Calculated properties

[r2SCAN+rVV10] Fe₂ScSbS₅ (P2₁/m, no. 11): formation energy per atom = -0.7 eV atom⁻¹
[r2SCAN] beryllia (BeO) (F4̄3m, no. 216): formation energy per atom = -3.0 eV atom⁻¹; vs observed: BeO (α, P63mc): formation enthalpy = -598.73 kJ/mol (298 K)
[PBEsol] AuIn₂Sn (P3̄m1, no. 164): formation energy per atom = -0.2 eV atom⁻¹
[r2SCAN] CaAu₃BiF₂ (Pm, no. 6): formation energy per atom = -1.8 eV atom⁻¹
[r2SCAN] FeAl₂ (Fd3̄m, no. 227): formation energy per atom = -0.2 eV atom⁻¹; vs observed: FeAl2 (P-1): formation enthalpy = -81.59 kJ/mol, or -0.28187 eV/atom (298 K)
[r2SCAN+rVV10] CuWF8 (P-1): formation energy per atom = -2.5 eV atom⁻¹
[r2SCAN] V₆ZnSn (P4/mmm, no. 123): formation energy per atom = -0.1 eV atom⁻¹
[r2SCAN] BaHf₅Sn₃ (Immm, no. 71): formation energy per atom = -0.3 eV atom⁻¹
[r2SCAN] CdBeO₂ (Pca2₁, no. 29), nonmagnetic calculation: formation energy per atom = -2.1 eV atom⁻¹
[r2SCAN] InRuO₄ (I4₁md, no. 109): formation energy per atom = -1.3 eV atom⁻¹
[r2SCAN] KLaRuH6 (F-43m): formation energy per atom = -0.5 eV atom⁻¹
[r2SCAN+rVV10] MgSc₂TaS₆ (F222, no. 22): formation energy per atom = -1.7 eV atom⁻¹
[r2SCAN+rVV10] ordered Mg₀.₁₂₅Hg₀.₈₇₅Te (F4̄3m, no. 216): formation energy per atom = -0.3 eV atom⁻¹
[r2SCAN] Na2GaNb2N5 (P3m1): formation energy per atom = -0.9 eV atom⁻¹
[r2SCAN+rVV10] cobalt monosulfide (CoS) (P4/nmm, no. 129): formation energy per atom = -0.4 eV atom⁻¹; vs observed: CoS (P63/mmc): formation enthalpy = -80.8 kJ/mol (298 K)
[r2SCAN+rVV10] Au5SbS4 (Pbcm): formation energy per atom = -0.1 eV atom⁻¹
[r2SCAN] HfAl4GeSb (Amm2): formation energy per atom = -0.1 eV atom⁻¹
[r2SCAN] NiAuB (Cmcm): formation energy per atom = -0.1 eV atom⁻¹
[r2SCAN+rVV10] Ni2Ir2S5 (P63/mmc): formation energy per atom = -0.3 eV atom⁻¹
[r2SCAN] Zr₂Zn₂Sn (Cm, no. 8): formation energy per atom = -0.4 eV atom⁻¹
[HSE06] Y₂CuO₄ (P2₁/c, no. 14): formation energy per atom = -2.8 eV atom⁻¹
[r2SCAN] Mn₈Si (Cmcm, no. 63): formation energy per atom = -0.1 eV atom⁻¹
[r2SCAN] V₂AuGe (I4̄m2, no. 119): formation energy per atom = -0.1 eV atom⁻¹
[r2SCAN] Ba₃Ru₂P₄ (Immm, no. 71): formation energy per atom = -1.0 eV atom⁻¹
[r2SCAN+U] SrBiCoSbO6 (Pc): formation energy per atom = -1.9 eV atom⁻¹
[r2SCAN] Mn₂CoB₂ (P4/mbm, no. 127): formation energy per atom = -0.4 eV atom⁻¹
[r2SCAN] TaVGe₂ (Pm, no. 6): formation energy per atom = -0.2 eV atom⁻¹
[r2SCAN] Cs₃ReF₈ (I4/mmm, no. 139): formation energy per atom = -2.7 eV atom⁻¹
[r2SCAN] U2Co3Al (R-3m): formation energy per atom = -0.2 eV atom⁻¹
[r2SCAN+rVV10] NiTeSe₅ (P2₁, no. 4): formation energy per atom = -0.1 eV atom⁻¹
[r2SCAN+rVV10] CrZrSe₃F (P3m1, no. 156): formation energy per atom = -1.6 eV atom⁻¹
[r2SCAN+U] La₂MgGeO₆ (R3, no. 146): formation energy per atom = -3.2 eV atom⁻¹